{"compound": "o-phase Hf0.5Zr0.5O2(100) on an amorphous SiO2 layer", "system": "Zr atom (bonded to 7 O at 1.99 to 2.71 Å; 6.9 Å from the defect's centre; 1.3 Å into the orthorhombic Hf0.5Zr0.5O2 from the interface) at interstitial H (charge +1; 1.0 Å into the amorphous SiO2 from the interface) in a stack", "method": "PBEsol ΔSCF on HSE06 geometries", "remark": "atoms' shifts narrowly missed their lab check; one small model of the interface; the alloy is an ordered stand-in", "Zr 3d BE shift with respect to the mean line of pristine o-Hf0.5Zr0.5O2 [eV]": 0.28, "initial-state part of the Zr 3d CLS referenced to the defect-free o-Hf0.5Zr0.5O2 mean line [eV]": 0.13, "final-state relaxation contribution to the Zr 3d binding energy shift relative to the average for atoms inside pristine orthorhombic Hf0.5Zr0.5O2 [eV]": 0.15}
{"compound": "ordered Hf0.5Zr0.5O2", "space_group": "Pc", "system": "complex formed by a substitutional La impurity at the Zr site and an O monovacancy (La_Zr–V_O), polar orthorhombic phase, Hf and Zr in alternate (001) planes, charge -1, on the O site with 2 Zr at 2.04 to 2.16 Å and 1 Hf at 2.13 Å, atom: Zr with 6 O at 2.03 to 2.27 Å, 2.2 Å from the defect", "method": "PBEsol ΔSCF on r2SCAN geometries", "remark": "such values missed their lab check, which had only other elements", "Zr 3d core-level shift (CLS) referenced to the ideal bulk crystal [eV]": -1.13}
{"compound": "monoclinic ZrO2", "space_group": "P21/c", "system": "C on O's site next to Cl on O's site, charge +3, on the O site with 3 Zr at 2.05 to 2.16 Å, atom: Zr with 5 O at 2.04 to 2.21 Å, 1 Cl at 2.45 Å and 1 C at 2.52 Å, 2.2 Å from the defect", "method": "HSE06 ΔSCF on r2SCAN geometries", "remark": "such values missed their lab check, which had only other elements", "Zr 3d core-level shift (CLS) referenced to the ideal bulk crystal [eV]": 0.18}
{"compound": "amorphous Al2O3 capped with amorphous ZrO2", "system": "Zr atom (bonded to 5 O at 1.98 to 2.14 Å; 2.2 Å from the defect's centre; 1.0 Å into the amorphous ZrO2 from the interface) at an O vacancy (charge +2; 0.1 Å into the amorphous Al2O3 from the interface) in a stack", "method": "PBEsol ΔSCF on HSE06 geometries", "remark": "atoms' shifts narrowly missed their lab check; one small model of the interface; includes a wider rearrangement of the stack; atoms move off their sites; the defect has rebonded away from its first site", "Zr 3d core-level shift with respect to the mean binding energy in the interior of a-ZrO2 without the defect [eV]": 0.51, "initial-state contribution to the Zr 3d core-level shift relative to the mean line position inside defect-free amorphous ZrO2 [eV]": 0.35, "final-state contribution to the Zr 3d core-level shift relative to the mean line inside defect-free amorphous ZrO2 [eV]": 0.16}